Simulation summary

PBE gives Be₁₂Cu₅Y₂ (R3m, #160) a formation enthalpy of -0.15 eV per atom.
r2SCAN+rVV10 predicts that Pt₅Cs₁₀C₁₈Cl₃₀ (P3̄m1, #164) (spin polarisation off) has a formation enthalpy of -1.12 eV per atom.
r2SCAN+rVV10 gives MgGeF₆ (R3̄, #148) a formation enthalpy of -3.18 eV per atom.
r2SCAN predicts that Zn₅Ba (Cmcm, #63) has a formation enthalpy of -0.26 eV per atom.
r2SCAN+U predicts that Pd₃Mn₁₃Ba₈O₄₀ (P1̄, #2) has a formation enthalpy of -2.08 eV per atom.
r2SCAN gives Al₆Fe₆Zr (Immm, #71) a formation enthalpy of -0.35 eV per atom.
optB86b-vdW gives CaSrBr₄ (P2/m, #10) a formation enthalpy of -2.12 eV per atom.
HSE06 gives Bi₂Ba₄Te (I4/mmm, #139) a formation enthalpy of -1.08 eV per atom.
r2SCAN gives CuFeO₅As (Pnnm, #58) a formation enthalpy of -1.31 eV per atom.
PBE predicts that La2PoI2 (P-3m1) has a formation enthalpy of -1.36 eV per atom.
r2SCAN gives RbP3O8 (P1) a formation enthalpy of -2.24 eV per atom.
r2SCAN predicts that CuThPO (P4/nmm, #129) has a formation enthalpy of -2.18 eV per atom.
r2SCAN gives Al₂Au₂Sr (P4/nmm, #129) a formation enthalpy of -0.69 eV per atom.
r2SCAN+rVV10 predicts that RbBeVS4 (I-4) has a formation enthalpy of -1.16 eV per atom.
r2SCAN+rVV10 predicts that BeTiBC (P3̄m1, #164) has a formation enthalpy of -0.74 eV per atom.
r2SCAN predicts that Cu₃Sr₂O₅ (Immm, #71) has a formation enthalpy of -1.66 eV per atom.
r2SCAN+rVV10 gives BiYRb₂S₄ (P2/c, #13) a formation enthalpy of -1.56 eV per atom.
r2SCAN predicts that K2NaRuO4 (P2/c) has a formation enthalpy of -1.51 eV per atom.
r2SCAN+U predicts that AuFe₂F₃ (I4̄m2, #119) has a formation enthalpy of -1.51 eV per atom.
PBE gives YNaGeO₄ (Cmcm, #63) a formation enthalpy of -2.41 eV per atom.
r2SCAN+rVV10 predicts that AgLi₃Ge (P6̄m2, #187) has a formation enthalpy of -0.14 eV per atom.
r2SCAN predicts that CuTlF₃ (P4/mmm, #123) has a formation enthalpy of -1.87 eV per atom.
PBE predicts that Co₂HfSi₂ (I4/mmm, #139) has a formation enthalpy of -0.75 eV per atom.
r2SCAN+rVV10 gives BaCsAs₂P₅ (P2₁/m, #11) (spin polarisation off) a formation enthalpy of -0.54 eV per atom.
r2SCAN+U gives Cr₂CuO₇ (Cmcm, #63) a formation enthalpy of -1.43 eV per atom.
r2SCAN predicts that FeTa₄P (P4/nbm, #125) has a formation enthalpy of -0.53 eV per atom.
r2SCAN predicts that K3CuF5 (C2/c) has a formation enthalpy of -2.57 eV per atom.
r2SCAN gives Mg₃YN₃ (R3̄m, #166) a formation enthalpy of -1.17 eV per atom.
r2SCAN gives MnK₂F₄ (I4/mmm, #139) a formation enthalpy of -2.98 eV per atom.
r2SCAN predicts that Sr₃Ge₂O₇ (I4/mmm, #139) (spin polarisation off) has a formation enthalpy of -2.58 eV per atom.
r2SCAN+U gives MnCs₂O₃ (P2₁/m, #11) a formation enthalpy of -1.78 eV per atom.
HSE06+D3 gives TiZnBi₂O₆ (P4mm, #99) a formation enthalpy of -1.81 eV per atom.